Calculated properties

We ran GGA-PBEsol on substitutional sodium on the lithium site in a sheet of PdLi₂I₆ (1 out of 8) and found that its CBM depth below vacuum is 5.30 eV.